MACE-MPA-0 (machine-learned potential) gives ScGeSe in P4/nmm a B$_0$ of 66 GPa.